Computed values

intermetallic TiTaNb2Mo [P21/m] / r2SCAN meta-GGA / average Ti Bader charge 0.94 e / average Ta Bader charge -0.09 e / average Nb Bader charge 0.11 e / average Mo Bader charge -1.07 e
niobium sulfide Nb5S2 [I4/mmm] / r2SCAN+rVV10 / average Nb Bader charge 0.45 e / average S Bader charge -1.13 e
calcium vanadium oxide CaV4O8 [Cm] / r2SCAN+U / average Ca Bader charge 1.60 e / average V Bader charge 2.08 e / average O Bader charge -1.24 e
intermetallic In3Sn2 [Immm] / r2SCAN meta-GGA / average In Bader charge 0.07 e / average Sn Bader charge -0.11 e
Ta2W [Cmcm] / r2SCAN meta-GGA / average Ta Bader charge 0.41 e / average W Bader charge -0.82 e
V2AlC MAX phase [P63/mmc] / r2SCAN meta-GGA / average V Bader charge 1.04 e / average Al Bader charge -0.30 e / average C Bader charge -1.77 e
lithium yttrium molybdenum oxide LiY5Mo2O12 [Cm] / r2SCAN+U / average Li Bader charge 0.88 e / average Y Bader charge 2.24 e / average Mo Bader charge 2.26 e / average O Bader charge -1.38 e
Fe4O3F5 [Cm] / r2SCAN+U / average Fe Bader charge 1.90 e / average O Bader charge -1.22 e / average F Bader charge -0.79 e